Computed values

Na2NpGeTe4 in P2/m; r²SCAN+rVV10; average electron effective mass 8.60 mₑ
CsGa2P5O16 in Pc; r²SCAN; average electron effective mass 0.53 mₑ
Ba5V2O4S8 in Cmce, orthorhombic; r²SCAN; average electron effective mass 4.00 mₑ
RhPTe in Pbca; r²SCAN; average electron effective mass 1.10 mₑ
Zn2GeSiAs4 in I-4; r²SCAN; average electron effective mass 0.20 mₑ
(NO)(BrF4) in I4cm, tetragonal; r²SCAN+rVV10; average electron effective mass 3.40 mₑ
RbLiPb2Br6 in R3; r²SCAN+rVV10; average electron effective mass 0.80 mₑ
ordered Cs1.5Na0.5TcO4 in C2/m, monoclinic; r²SCAN; average electron effective mass 14.00 mₑ